Hf$_{3}$Si (Pm-3n) by GGA-PBEsol => electronic density of states near the Fermi level (within about 0.4 eV) 1.071 states/eV per atom
La6PS5 (C2/m), (010) surface, 6.2 Å film by r2SCAN+SOC (remark: doubtful) => electronic density of states near the Fermi level (within about 0.2 eV) 0.401 states/eV per atom
CuInSiSe4 (C2) by evGW@r2SCAN => theoretical energy gap 2.14 eV
Ti5GeSi2 (Ama2), neutral Si interstitial, 32-atom cell by MGGAC => electronic density of states near the Fermi level (within about 0.4 eV) 0.609 states/eV per atom
Ga$_{3}$Rh$_{2}$RuSc$_{3}$ (P-62m) by HSE06 hybrid DFT => electronic density of states near the Fermi level (within about 0.4 eV) 0.579 states/eV per atom
ZnCuNiSr (R3m), Pt$_{Ni}$ defect, site fraction 1/8 by r2SCAN meta-GGA => ΔE$_{sub}$ -1.45 eV
Cd$_{4}$Ac$_{4}$As$_{3}$PO$_{4}$ (I4mm) by HSE06 hybrid DFT (remark: doubtful: it includes the strain energy of another functional's geometry) => energy of mixing ΔE$_{mix}$ (reference states: AcCdPO and AcCdAsO, both in space group P4/nmm) 0.976 meV/atom
Au12InSi (R-3) by PET-OMAD-S (machine-learned potential) => heat of formation 0.00 eV per atom
WMo3Se4Te4 (Cm) by HLE16 => hole effective mass (harmonic mean over directions) 1.399 m0
Ti$_{4}$O$_{5}$ (I4/m) by PBEsol+DMFT => largest persistent d-electron local moment in the paramagnet 0.180 μ_B, largest instantaneous d-electron local moment 1.435 μ_B, quasiparticle mass enhancement factor m*/m$_{b}$ 1.372
HgHI (P1), nanosheet, 1 monolayer by HSEsol => CBM depth below vacuum 4.24 eV
InK$_{4}$Br$_{5}$ (I4/m) by r2SCAN0 => theoretical largest eigenvalue gap in the neighborhood of the Fermi level 4.653 eV, theoretical HOMO-LUMO energy gap ΔE$_{HL}$ 4.653 eV
Zn$_{4}$Y$_{3}$Sr (P4/mmm) by HSE12s => electronic density of states near the Fermi level (within about 0.4 eV) 0.630 states/eV per atom
AgRb$_{5}$As$_{2}$ (R-3m), Sn$_{As}$ defect, site fraction 1/8 by r2SCAN meta-GGA => unit-cell parameter a 6.022 angstrom, cell length c 28.48 angstrom, average distance from the dopant atom to the nearest neighboring atom 2.697 angstrom, relative change in volume per atom 2.773 %
Al$_{6}$ZnAg$_{3}$ (P-3m1), (10-10) slab, film 5.1 angstroms in thickness by r2SCAN meta-GGA => surface energy σ 0.75 J/m²
Pd$_{9}$ZrHf$_{2}$ (P4/mmm), neutral Zr$_{Hf}$ defect, 24-atom supercell by r2SCAN+SOC (remark: doubtful: the average over energy may be far from the value at the Fermi level itself, and can even change the other way) => electronic density of states near the Fermi level (within about 0.4 eV) 0.579 states/eV per atom
TaTi$_{5}$N$_{6}$ (C2/m), (010) slab, film 13.5 angstroms in thickness by HSE06 hybrid DFT => theoretical energy gap 0.00 eV
AuAsTe$_{4}$ (C2/m), (010) slab, film 4.2 angstroms in thickness by MGGAC (remark: doubtful) => electronic density of states near the Fermi level (within about 0.2 eV) 0.615 states/eV per atom
AgKCl$_{3}$ (C2/c), neutral Va$_{Cl}$ defect (2-fold site), 30-atom supercell by vdW-DF => largest local spin magnetic moment μ$_{spin}$ 0.227 μ_B
InZnSr$_{3}$ (Cmcm), (001) slab, film 8.5 angstroms in thickness by HSE06 hybrid DFT => electronic density of states near the Fermi level (within about 0.2 eV) 0.657 states/eV per atom
GaAg$_{2}$BaGe (P4/nmm) by PET-OMAD-S (machine-learned potential) => bulk modulus K 60 GPa
Zr$_{5}$HfN$_{5}$ (C2/m) by BEEF-vdW (remark: doubtful: it includes the strain energy of another functional's geometry) => heat of formation -1.57 eV per atom
Ga$_{2}$Au$_{3}$Sr (P6/mmm) by GGA-PBEsol => theoretical energy gap 0.00 eV
Ti$_{5}$Te$_{4}$ (I4/m), Cr$_{Ti}$ defect (12-fold site), site fraction 1/15 by SOGGA => electronic density of states near the Fermi level (within about 0.4 eV) 0.863 states/eV per atom